{"formula": "Y6SbP2S3", "sg": "#2", "case": "Cl dopant on a S site (site 2 of 2), 1 in 9", "xc": "DFT (r2SCAN)", "a-axis lattice constant [Å]": 4.031, "unit-cell edge length b [Å]": 8.108, "lattice parameter c [Å]": 9.014, "doped-site bond distance d_avg, averaged over the 6 nearest neighbours [Å]": 3.015, "atomic volume change ΔΩ/Ω0 [%]": 0.478}
{"formula": "UCrC2 (uranium chromium carbide)", "sg": "#62", "case": "Si dopant on a C site (6-fold site), 1 in 16", "xc": "DFT (r2SCAN)", "a-axis lattice constant [Å]": 5.471, "unit-cell edge length b [Å]": 3.156, "lattice parameter c [Å]": 10.86, "doped-site bond distance d_avg, averaged over the 6 nearest neighbours [Å]": 2.443, "atomic volume change ΔΩ/Ω0 [%]": 2.709}
{"formula": "MgLaNO", "sg": "Pmc21", "xc": "DFT (r2SCAN)", "a-axis lattice constant [Å]": 3.975, "unit-cell edge length b [Å]": 6.017, "lattice parameter c [Å]": 5.459, "density ρ [g/cc]": 4.914, "average nearest-neighbor distance ⟨dNN⟩ [Å]": 2.118, "average distance from O to its 2 nearest neighbors [Å]": 1.991}
{"formula": "SnHfSi2O7", "sg": "#5", "case": "B dopant on a Si site, 16.7% B", "xc": "DFT (r2SCAN)", "a-axis lattice constant [Å]": 6.898, "unit-cell edge length b [Å]": 8.636, "lattice parameter c [Å]": 4.596, "doped-site bond distance d_avg, averaged over the 4 nearest neighbours [Å]": 1.500, "atomic volume change ΔΩ/Ω0 [%]": -3.535}
{"formula": "AgCu2 intermetallic", "sg": "#227", "case": "Au dopant on an Ag site, 1 in 8", "xc": "DFT (r2SCAN)", "a-axis lattice constant [Å]": 6.874, "doped-site bond distance d_avg, averaged over the 16 nearest neighbours [Å]": 2.881, "atomic volume change ΔΩ/Ω0 [%]": -0.100}
{"formula": "Ba2CuGa7 intermetallic", "sg": "#21", "xc": "DFT (r2SCAN)", "a-axis lattice constant [Å]": 6.349, "unit-cell edge length b [Å]": 19.09, "lattice parameter c [Å]": 10.78}
{"formula": "β-RbCrCl3", "xc": "hybrid DFT (HSE06)", "remark": "not the ground state", "a-axis lattice constant [Å]": 12.39, "unit-cell edge length b [Å]": 7.118, "lattice parameter c [Å]": 6.479, "density ρ [g/cc]": 2.850, "average nearest-neighbor distance ⟨dNN⟩ [Å]": 2.577, "lattice parameter β (conventional cell) [°]": 96.01}
{"formula": "D022 NbAl3", "xc": "DFT (r2SCAN)", "a-axis lattice constant [Å]": 3.834, "lattice parameter c [Å]": 8.577, "experimental value": "a = 3.841, c = 8.641 Å"}
{"formula": "Hf3ZrS5Te3", "sg": "#6", "case": "I dopant on a Te site (next to 2 Hf and 1 Zr), 1 in 6", "xc": "r2SCAN+D3(BJ)", "a-axis lattice constant [Å]": 6.498, "unit-cell edge length b [Å]": 3.765, "lattice parameter c [Å]": 12.67, "doped-site bond distance d_avg, averaged over the 3 nearest neighbours [Å]": 2.945, "atomic volume change ΔΩ/Ω0 [%]": 0.515}
{"formula": "CaCo4As2 (calcium cobalt arsenide)", "sg": "#136", "xc": "DFT (r2SCAN)", "a-axis lattice constant [Å]": 7.244, "lattice parameter c [Å]": 3.821, "density ρ [g/cc]": 7.049, "average nearest-neighbor distance ⟨dNN⟩ [Å]": 2.474, "smallest interatomic separation [Å]": 2.404}
{"formula": "Hg6SeTe5", "sg": "#3", "xc": "DFT (r2SCAN)", "a-axis lattice constant [Å]": 7.977, "unit-cell edge length b [Å]": 4.691, "lattice parameter c [Å]": 10.31}
{"formula": "BaCaAg2As2 (barium calcium silver arsenide)", "sg": "#164", "xc": "DFT (r2SCAN)", "a-axis lattice constant [Å]": 4.549, "lattice parameter c [Å]": 8.321}
{"formula": "Sr2Zn4GeSi3", "sg": "#115", "xc": "DFT (r2SCAN)", "a-axis lattice constant [Å]": 4.299, "lattice parameter c [Å]": 10.49}
{"formula": "Nb2CuCS2", "sg": "P3m1", "xc": "DFT (r2SCAN)", "a-axis lattice constant [Å]": 3.361, "lattice parameter c [Å]": 9.006}
{"formula": "delta′-Ti2N", "sg": "I41/amd", "case": "Au substituting for Ti, 1 in 20", "xc": "DFT (r2SCAN)", "a-axis lattice constant [Å]": 4.151, "lattice parameter c [Å]": 8.894, "doped-site bond distance d_avg, averaged over the 3 nearest neighbours [Å]": 2.450, "atomic volume change ΔΩ/Ω0 [%]": 1.534}
{"formula": "TiVAl2 intermetallic", "sg": "#123", "case": "Nb dopant on a Ti site, 1 in 9", "xc": "DFT (r2SCAN)", "a-axis lattice constant [Å]": 2.731, "lattice parameter c [Å]": 8.079, "doped-site bond distance d_avg, averaged over the 12 nearest neighbours [Å]": 2.817, "atomic volume change ΔΩ/Ω0 [%]": 0.263}